DFT results

Crystal & Space group & Case & Functional & Remark & Result \\
\hline
Cu2O(100) model of the Cu native oxide, with 5.6 bridging OH sites per nm² & - & reaction O-H* + Ru(cymene)(chd) → O-Ru(chd)(cymene·H)* (Ru(cymene)(chd) = (1,3-cyclohexadiene)(p-cymene)ruthenium), lateral cell area: 1.43 nm² & optB88-vdW//r2SCAN+rVV10 & not checked against measurements & adsorbed-product state energy with respect to the isolated reactants -0.06 eV \\
surface step CHC(O)CHO* + O* → CHC(O)CO* + OH* on the (111) face of copper & - & - & harmonic transition-state theory on RPBE//rev-vdW-DF2 & - & log10(kf/s⁻¹) at 200 °C, per site at unit coverages 3.9; log10(kf/s⁻¹) at 300 °C, per site at unit coverages 5.5; log10(kf/s⁻¹) at 400 °C, per site at unit coverages 6.7; log10(k_rev/s⁻¹) at 300 °C, per site at unit coverages 5.0 \\
OH-terminated amorphous Al2O3 (7.2 OH nm⁻²) & - & reaction Mo(CO)6 → Mo(CO)5* + CO at a full inhibitor layer of butyl(dimethylamino)dimethylsilane (bound by SiMe2(nBu)(NMe2) + H* → SiC6H15* + C2H7N; 2.7 per nm²), less one molecule per cell,, supercell area 1.11 nm², p_gas = 10 Pa & transition-state theory on optB88-vdW//r2SCAN+rVV10 & not checked against measurements; one patch of a glass that a learned potential made; the reference layer relaxed to a lower form; the slab has a lower form; with estimated vibrations & activation energy for reaction out of the adsorbed state from the Arrhenius equation at 250 °C 1.69 eV; log10 of the forward rate constant from the adsorbed state (s⁻¹) at 250 °C -4.0; log10 kr (reverse reaction, kr in s⁻¹) at 250 °C 4.1; lg of the reactive collision probability at the surface at 250 °C -15.3 \\
the gas-phase dissociative electron attachment e⁻ + TiCl(NMe2)2 → Ti(NMe2)2 + Cl⁻ & - & - & r2SCAN-D4//ωB97X-D3(BJ) & not checked against measurements & 0 K thermochemical limit for the reaction 1.56 eV \\
restructured amorphous Si3N4 surface bearing NH2 and NH following uptake of 1.7 HF per nm² & - & reaction HF(g) → HF(surface, split or whole), lateral cell area of 1.16 nm² & HSE06//r2SCAN+rVV10 & not checked against measurements; a rebuilt layer, which a real surface needn't reach; its edge-sharing tetrahedra may be unusually reactive; one patch of a glass that a learned potential made & mean energy of reaction for building up this coverage from zero -2.46 eV; mean differential reaction energy over the coverage step from 0.9 per nm² to this coverage -2.32 eV \\
NH2/H-terminated Si(100)-(2×1) (one of each per dimer, all NH2 on the same side of the dimer row) & - & band of the wag of NH2 bonded to Si (mixed with the Si-N stretch of NH2 bonded to Si; 4 modes per cell) at the reacting site before the step N-H* + HfCl4 → N-HfCl3* + HCl, lateral cell size 1.2 nm² & r2SCAN+rVV10 & - & harmonic wavenumber of the lowest mode in the band 524 cm-1; harmonic wave number of the uppermost mode in the band 546 cm-1 \\
ferroelectric Pca2_1 HfO2(001) film sandwiched between V-terminated VN(111) electrodes under short-circuit conditions & - & 8 cation layers, rock-salt VN strained to match the film, abrupt interfaces, single domain, polarization referenced to cubic fluorite & spin-polarized r2SCAN+rVV10 on geometries relaxed without spin & the same calculation in HSE06 missed its lab check & n-type Schottky barrier with polarisation pointing away from the interface 1.48 eV; electron barrier height for polarization directed toward the interface 1.82 eV; hole Schottky barrier height with polarization pointing away from the interface 3.51 eV; φBp at the interface where P points from the film into the electrode 3.18 eV \\
zinc-blende InSb & F-43m, no. 216 & Sb-site Sn & DD-RSH-CAM & an unsure finite-size correction; spin-orbit coupling matters here, and is left out; may be too deep; this method missed its lab check & (0/−) CTL above the VBM 0.15 eV; (0/−) CTL below the CBM 0.28 eV \\
bixbyite In2O3 & Ia-3 & Ti on In's site, C2-symmetric In site, charge +1, no free-carrier scattering, 1e20 defects/cm³ & PBEsol (partly with r2SCAN force constants) + T-matrix and Boltzmann transport & the same calculation in r2SCAN missed its lab check on dopants that give free carriers; the defect's scattering is probably a little low & lattice thermal conductivity at room temperature with a boundary scattering length of 20 nm 3.41 W/(m·K); lattice thermal conductivity at room temperature with a boundary scattering length of 100 nm 5.69 W/(m·K); lattice thermal conductivity at room temperature with a boundary scattering length of 1000 nm 9.58 W/(m·K) \\
OH-terminated amorphous TiO2 (4.1 OH nm⁻²) & - & reaction O-H* + MoO2(acac)2 → O-MoO(OH)(acac)2* (MoO2(acac)2 = bis(acetylacetonato)dioxomolybdenum), lateral cell area: 1.46 nm² & r2SCAN+rVV10 & one patch of a glass that a learned potential made & product-state length of the newly formed H–O bond 0.97 Å; product-state length of the newly formed Mo–O bond 1.92 Å \\
β-Ga2O3 & C2/m, no. 12 & Ar interstitial migration, path: the lowest for long-range travel along one line, charge 0 & r²SCAN & not checked against measurements & lowest eigenvalue of the saddle-point elastic dipole tensor relative to the orientation-averaged ground state (positive for lattice expansion) -5.3 eV; ΔP2 (ΔP1 ≤ ΔP2 ≤ ΔP3), principal values of the saddle-point elastic dipole minus the orientation-averaged ground-state dipole, positive = expansive 0.4 eV; largest eigenvalue of ΔPij = Pij(saddle) − ⟨Pij(ground state)⟩ averaged over orientations (positive for lattice expansion) 6.3 eV \\
amorphous oxide with a metal composition of In:Ga:Zn = 5:1:6 & - & O atom (neighbours Ga at 1.97 Å (which has 5 O), Zn at 2.06 Å (5 O), In at 2.11 Å (5 O), In at 2.24 Å (6 O); 2.59 Å from the defect) at an O vacancy (charge 0; the missing O was bonded to 3 In and 1 Zn; nearest metals In at 1.5 Å, Zn at 1.8 Å, In at 2.3 Å, In at 2.9 Å and Zn at 3.3 Å) & r²SCAN & such values missed their lab check; a learned potential made the glass & NQCC C_Q for ¹⁷O -2.28 MHz; asymmetry parameter η of the electric field gradient tensor 0.84 \\
cubic Y2O3 & Ia-3, no. 206 & Y-site B, 8a site, 6-fold coordinated by O, average neighbour distance 2.28 Å, with elemental reservoirs & HSE06 & a hybrid suits this metal reservoir poorly; not checked against measurements & defect formation enthalpy with the Fermi energy at midgap 5.27 eV; most stable charge state with the Fermi level at midgap 0.00 e; defect formation energy at the valence band maximum (q = +4) 1.91 eV; defect formation energy at the valence band maximum (q = +3) 2.62 eV; defect formation energy at the valence band maximum (q = +1) 4.27 eV; defect formation energy at the valence band maximum (q = 0) 5.27 eV \\
a-InZnO (In:Zn = 1:1) & - & O atom (neighbours Zn at 1.92 Å (which has 4 O), In at 2.15 Å (5 O), In at 2.39 Å (6 O), In at 2.41 Å (6 O)), melt-quench model no. 4, without defects & r²SCAN & not checked against measurements; a learned potential made the glass & initial-state O 1s core-level shift (CLS) from the mean O binding energy in the defect-free film -0.27 eV \\
amorphous InGaZnO4 of low density (5.53 g/cm³) & - & O atom (bonded to 3 Ga; 2.83 Å from the defect) at an O vacancy (charge 0; the missing O was bonded to 1 In, 1 Ga and 1 Zn; nearest metals Zn at 2.2 Å, In at 2.2 Å, Ga at 2.6 Å, Zn at 3.2 Å and Zn at 3.3 Å) & HSE06 on r2SCAN geometries & such values missed their lab check; a learned potential made the glass; it may ionize in a larger cell; the sign means little, as η is near 1 & NQCC C_Q for ¹⁷O -3.74 MHz \\
gas-phase reaction ZnClBr → ZnCl + Br & - & - & CCSD(T)//PBE0-D3(BJ) & - & BDE_298 383.5 kJ/mol \\